crystal & case & functional & remark & result \\
\hline
H-occupied O vacancy in amorphous In-Si oxide with In:Si = 14:1 & site mean & HSE & a learned potential made the glass; not checked against measurements; only 6 of 12 sites gave a value & ΔEr per H, empty vacancy (charge 0) + H₂(g) → filled vacancy (charge +1), Fermi level at the conduction-band minimum, negative = exothermic -0.57 eV \\
O vacancy occupied by a single H atom in amorphous In-Ga-Zn-O (In:Ga:Zn = 5:1:6) & site mean & HISS & a learned potential made the glass; not checked against measurements & ΔEr per H, empty vacancy (charge 0) + H₂(g) → filled vacancy (charge +1), Fermi level at the conduction-band minimum, negative = exothermic -0.31 eV \\
an O vacancy holding one H in amorphous In-Si oxide (In:Si = 5:1) & mean over sites & DD-PBE0 & a learned potential made the glass; not checked against measurements & ΔEr per H, empty vacancy (charge 0) + H₂(g) → filled vacancy (charge +1), Fermi level at the conduction-band minimum, negative = exothermic -0.33 eV; ΔEr per H, empty vacancy (charge +2) + H₂(g) → filled vacancy (charge +1), Fermi level at the conduction-band minimum, negative = exothermic -0.51 eV \\
an O vacancy holding one H in amorphous In-Ga-Sn oxide (In:Ga:Sn = 4:1:1) & mean over sites & HSE & a learned potential made the glass; not checked against measurements & ΔEr per H, empty vacancy (charge 0) + H₂(g) → filled vacancy (charge +1), Fermi level at the conduction-band minimum, negative = exothermic -0.55 eV; ΔEr per H, empty vacancy (charge +2) + H₂(g) → filled vacancy (charge +1), Fermi level at the conduction-band minimum, negative = exothermic -0.17 eV \\
H-occupied O vacancy in amorphous In-Sn oxide with In:Sn = 9:1 & site mean & HISS & a learned potential made the glass; not checked against measurements & ΔEr per H, empty vacancy (charge 0) + H₂(g) → filled vacancy (charge +1), Fermi level at the conduction-band minimum, negative = exothermic -0.69 eV; ΔEr per H, empty vacancy (charge +2) + H₂(g) → filled vacancy (charge +1), Fermi level at the conduction-band minimum, negative = exothermic -0.39 eV \\
an O vacancy holding one H in amorphous In-W oxide (In:W = 5:1) & mean over sites & HSE & a learned potential made the glass; not checked against measurements; only 6 of 12 sites gave a value & ΔEr per H, empty vacancy (charge +2) + H₂(g) → filled vacancy (charge +1), Fermi level at the conduction-band minimum, negative = exothermic -0.55 eV \\